Simulation summary

crystal, case, method, remark, log10 of the rate constant from the adsorbed state in s⁻¹ at 250 °C
pristine Ru(0001), "reaction [C4H9S]* + Ru(EtCp)(NC4H4) → EtCp* + [C4H9S]Ru(NC4H4) (Ru(EtCp)(NC4H4) = (ethylcyclopentadienyl)(pyrrolyl)ruthenium) at a full inhibitor layer of butanethiol (bound by BuSH → C4H9S* + ½ H2; 5.7 per nm²), in-plane cell area 1.57 nm², pressure of the gas 10 Pa", transition-state theory on optB88-vdW//r2SCAN+rVV10, "not checked against measurements; a structure isn't fully relaxed; an inhibitor lifts off the surface, over an unknown barrier; from a constrained structure, not a true saddle; its electronic state is in doubt; with estimated vibrations", -44.7
clean TiN(100), "reaction [C5H7O2]* + MoCp2H2 → H* + [C5H7O2]MoH(C5H5)2* (MoCp2H2 = bis(cyclopentadienyl)dihydridomolybdenum) at a full inhibitor layer of acetylacetone (enol) (bound by Hacac → C5H7O2* + ½ H2; 3.4 per nm²), in-plane cell area 1.78 nm², pressure of the gas 10 Pa", transition-state theory on rev-vdW-DF2//r2SCAN+rVV10, "not checked against measurements; a structure isn't fully relaxed; from a constrained structure, not a true saddle; with estimated vibrations", -46.8